DFT results

CdMg3Te4 [P-43m], silicon interstitial, chemically ordered alloy; r²SCAN+rVV10 with HSE06 band edges (remark: a lower state may be missing); E_ZPL (hole capture, initial charge 0) 1.49 eV; dFC (hole capture, initial charge state 0) 0.44 eV; mean phonon energy ħω for hole capture at q = 0 23 meV; classical activation barrier to radiationless hole capture at a centre of charge 0 0.63 eV; PL band width W(300 K) for hole capture by the 0 state 0.37 eV